Simulation summary

- Ag2Cu5 (101) surface in I4/mmm, no. 139, film thickness 8.2 Å: r2SCAN meta-GGA DOS near EF (about ±0.2 eV) 0.291 states/eV per atom
- RuRh5Al6 in Immm: HSE03 DOS near EF (about ±0.4 eV) 0.136 states/eV per atom
- ZrMoO4 (110) surface in I41/amd, no. 141, film thickness 5.3 Å: DFT (PBEsol) net magnetization 0.33 μB/atom
- LaNi4Si2 in I4/mcm, no. 140: PET-OMat-S (machine-learned potential) single-crystal elastic constant C44 6.51 GPa, Poisson's ratio (Voigt–Reuss–Hill average) 0.408, longitudinal wave velocity of the polycrystalline aggregate 5.014 km s⁻¹, polycrystalline transverse sound velocity 1.974 km s⁻¹, θD from the mean sound velocity 275.2 K
- Zn3Al2Zr3N8 in Cm, no. 8: MN12-SX theoretical largest Eg near the Fermi energy 2.881 eV, theoretical energy of the lowest unoccupied state relative to the highest occupied state 2.881 eV
- Ca4Ag2Ga (10-11) surface in R-3m, no. 166, film thickness 4.4 Å: DFT (PBEsol) DOS near EF (about ±0.2 eV) 0.902 states/eV per atom
- iridium monoboride in P-6m2, no. 187: optB86b-vdW theoretical energy gap 0.00 eV
- Ca2Pd9Bi in P4/mmm, no. 123, neutral V_{Pd} (site 3 of 4), vs. pure elements, 24 atoms/cell: HSE06 hybrid DFT (remark: doubtful: it includes the strain energy of another functional's geometry) formation energy 1.28 eV
- Ta3W2N5 in P-6m2, neutral N vacancy (site 1 of 3), 40-atom cell: r2SCAN meta-GGA average outward breathing displacement of the defect's nearest neighbours -0.023 Å, maximum host-atom displacement 0.045 Å
- Au6CuIn2 (100) surface in P42/mnm, no. 136, film thickness 8.8 Å: DFT (PBEsol) DOS near EF (about ±0.2 eV) 0.381 states/eV per atom
- Na2CaSnBr6 in R3, no. 146, Mg_{Na} (site 2 of 2), site fraction 1/6: r2SCAN meta-GGA lattice parameter a 7.417 Å, cell length c 19.74 Å, ⟨dNN⟩ (dopant site, 6-fold coordination) 2.725 Å, relative change in volume per atom -1.413 %
- Ti2Al (10-10) surface in P63/mmc, no. 194, film thickness 7.8 Å: r2SCAN+rVV10 E_surf 2.60 J/m2